Calculated properties

hexagonal La$_{2}$O$_{3}$, chromium-for-lanthanum substitution (Cr$_{\mathrm{La}}$), in its lowest form at each charge
functional: r2SCAN
remark: the supercell may bias an open shell's anisotropy; not checked against measurements
minimum eigenvalue of the elastic dipole tensor P(q = -1), electron chemical potential at the VBM (positive for a defect that expands the host): -7.1 eV
elastic dipole P$_{mid}$ (intermediate eigenvalue, positive for outward expansion of the crystal), charge -1, E$_{F}$ = VBM: 1.7 eV
highest principal component of the elastic dipole tensor, P$_{max}$ (charge state -1, Fermi level at the valence band maximum, positive for expansion of the host): 2.5 eV

alpha-quartz SiO$_{2}$, carbon-for-silicon substitution (C$_{\mathrm{Si}}$), net spin 1 μB at charge +1 and 0 μB at charge 0
functional: HSE06 + one-dimensional multiphonon theory
remark: one vibration describes it poorly; from an extrapolated curve; near or past the s-wave limit, so it only shows fast capture; such values missed their lab check badly, and real capture can be far faster
hole capture cross-section σ$_{p}$ at room temperature via direct multiphonon emission, defect charge q = 0 before capture: 1.8e-22 cm²
hole capture cross-section σ$_{p}$ at 450 K via direct multiphonon emission, defect charge q = 0 before capture: 4.4e-20 cm²
hole capture coefficient C$_{p}$ at room temperature by direct multiphonon capture, initial charge state 0: 1e-15 cm³/s
thermal activation energy of σ$_{p}$ near 300 K, hole capture by the defect in charge state 0: 0.41 eV

MeOH adsorbed on a free monolayer of MoS2, coverage 0.72 per nm², intact
functional: rev-vdW-DF2//r2SCAN+rVV10
remark: not checked against measurements
binding energy to the surface (negative if bound): -0.22 eV

otherwise H-covered Si(001)-2×1, band of the bend of SiH bonded to three Si (4 modes per cell) at the reacting site after the step Cl* + H* → HCl(g) (with one atom from each of two neighbouring top atoms that aren't dimerised (SiH-Cl and SiH-H); each site atom also has an outer H), 2.4 nm² cell
functional: rev-vdW-DF2
remark: not checked against measurements; the product may have lower forms
IR intensity per cell from the dynamic dipole normal to the surface: 0.5 km/mol

hexagonal ZnO (space group P6$_{3}$mc), I1 stacking fault on (0001), under 3% compressive strain along the plane's normal, counting the work against that constant stress, repeated every 48 Å
functional: r2SCAN
remark: not checked against measurements
theoretical band gap of the unfaulted crystal: 1.337 eV

rhombohedral GaInZnO$_{4}$ (space group R3m), magnesium in an interstitial position (Mg$_{\mathrm{i}}$)
functional: DD-RSH-CAM + a hydrogenic model with r2SCAN's band mass
remark: a lower state may be missing; the host's gap may be too wide; this method missed its lab check
trap level E$_{t}$ − E$_{v}$ (2+/+): 4.36 eV
trap depth E$_{c}$ − E$_{t}$ (2+/+): 0.11 eV
trap level E$_{t}$ − E$_{v}$ (+/0): 4.44 eV
trap depth E$_{c}$ − E$_{t}$ (+/0): 0.03 eV

hydroxylated monoclinic ZrO$_{2}$($\bar{1}$11) facet bearing 4.5 bridging OH groups per square nanometer, reaction O-H* + MoO2Cl2 → O-MoO2Cl* + HCl at a full inhibitor layer of butanal (bound by butanal + H* → C4H9O*; 3.0 per nm²), 1.33 nm² cell
functional: optB88-vdW//r2SCAN+rVV10
remark: not checked against measurements; a lower path may exist; from a constrained structure, not a true saddle; the top may be a constrained point on the way into the layer
apparent activation energy relative to the separated reactants: -0.42 eV
ΔE‡ shift of the TS level by the inhibitor (inhibited − uninhibited, best site on each): 1.45 eV

amorphous HfO$_{2}$ with 6.7 OH/nm², reaction [C4H10O3Si]H* + HfCp(NMe2)3 → [C4H10O3Si]Hf(C5H5)(NMe2)2* + HNMe2 (HfCp(NMe2)3 = (cyclopentadienyl)tris(dimethylamido)hafnium) at a full inhibitor layer of butyltrihydroxysilane (bound by Si(nBu)(OH)3 + OH* → SiC4H11O3* + H2O; 4.2 per nm²), less one molecule per cell,, 1.19 nm² cell
functional: rev-vdW-DF2//r2SCAN+rVV10
remark: not checked against measurements; one patch of a glass that a learned potential made; the reference layer relaxed to a lower form
reaction energy to the adsorbed products, relative to the separated reactants: -0.98 eV

t-phase HfO$_{2}$ (space group P42/nmc) with 6.25 cation% La and 6.25 cation% Ta, clamped to the polar phase's (001) plane at -2% biaxial strain, in its own lowest orientation, one quasi-random Hf28La2Ta2O64 cell
functional: r2SCAN+rVV10
remark: this method missed its lab check; the tetragonal cell is distorted, and is tetragonal only on average
mean strain-clamped static permittivity, electronic plus ionic: 29.6
static ε$_{zz}$ at fixed strain (z along both the film normal and the fourfold axis): 18.8
minimum principal static dielectric constant (clamped, constant strain): 18.6
intermediate principal clamped static permittivity ε^S: 34.5
maximum principal static dielectric constant, strain-clamped: 35.7

aqueous species WOF$_{5}$(OH)²⁻, pentagonal bipyramidal, singlet
functional: B3LYP-D4/C-PCM with no outer waters
length of the shortest W–F bond: 1.978 Å
max. W-F bond distance: 2.019 Å
W–O(oxido) bond length: 1.732 Å
W–O$_{OH}$ distance: 2.001 Å

amorphous phase of In-Ga-Zn-O with 1:2:1 cation stoichiometry, Ga atom (bonded to 4 O; to 5 O without the defect; 2.62 Å from the defect) at an O vacancy (charge 0; the missing O was bonded to 3 Ga; nearest metals Ga at 1.5 Å, Ga at 1.7 Å, Ga at 2.6 Å, Ga at 3.4 Å and Zn at 3.4 Å)
functional: HSE06 on r2SCAN geometries
remark: such values missed their lab check; a learned potential made the glass
C_Q(⁷¹Ga): -14.4 MHz

monoclinic ZrHfO$_{4}$ (space group Pc), copper-for-hafnium substitution (Cu$_{\mathrm{Hf}}$), polar orthorhombic phase, Hf and Zr in alternate (001) planes, charge 0, spin 3/2, about C1 symmetry, nucleus: O with 1 Cu at 1.98 Å, 1 Hf at 2.12 Å and 2 Zr at 2.14 to 2.27 Å, 1.98 Å from the atom with the most spin
functional: HSE06
remark: a lower, rearranged state exists
a$_{iso}$(¹⁷O): -19.0 MHz
¹⁷O anisotropic hfi parameter (A∥ − a)/2: -11.3 MHz
eQV_zz/h at the ¹⁷O nucleus: -3.34 MHz
EFG asymmetry parameter η: 0.31
integrated spin magnetization in the atom's Voronoi volume: 0.191 electrons
PAW-sphere s spin population of the atom: 0.008 electrons